Si(100)-2×1 with the dangling bond of every dimer atom saturated by one H, etch step (*Si)2(*SiH)Si• + CCl4(g) → (*Si)2(*SiH)SiCl + CCl3(g) (the dangling bond taking Cl from CCl4), 1.18 nm² surface cell / r²SCAN+rVV10 (remark: not checked against measurements) / binding energy of the reactant to the surface (negative if bound): -0.36 eV / ΔE_rxn with reactants and products at infinite separation: -1.45 eV / energy change on forming the adsorbed products from the separated reactants: -1.67 eV / desorption energy of the gas-phase product: 0.21 eV
α-cristobalite SiO₂(101) at a hydroxyl coverage of 4.9 nm⁻² (one OH per silanol Si), reaction Y-O-H* + GaMe3 → Y-O-GaMe2* + CH4 (next cycle's ligand exchange; following O-H* + YCp3 → O-Y(C5H5)2* + CpH and then O-Y(C5H5)2* + H2O → O-Y(C5H5)(OH)* + CpH and then O-Y(C5H5)(OH)* + H2O → O-Y(OH)2* + CpH; the grafted Y is bonded to three O and one OH of the surface), 1.63 nm² supercell / HSE06-D3(BJ)//r²SCAN+rVV10 (remark: not checked against measurements; a surface group had already gained or lost an atom, unlike in the equation; the starting fragment isn't quite the equation's) / initial-state adsorption energy ΔE_ads (negative if energetically favourable): -1.39 eV / reaction energy with reactants and products at infinite separation: -1.48 eV / pre-desorption reaction energy E_rxn (vs. separated reactants): -1.58 eV / desorption energy of the gas-phase product: 0.10 eV
Ge(100)-2×1 with the dangling bond of every dimer atom saturated by one F, etch step (*Ge)2GeF2 + Br2(g) → (*Ge)GeBrF2 + *GeBr (Br2 breaking the Ge-Ge back bond; once the site has reacted with 1 F2), 1.28 nm² surface cell / r²SCAN+rVV10 (remark: not checked against measurements) / binding energy of the reactant to the surface (negative if bound): -0.33 eV / reaction energy ΔEr (product relative to isolated reactants): -1.34 eV / reaction energy E_rxn of product formation at the best site located, referenced to infinitely separated reactants: -1.80 eV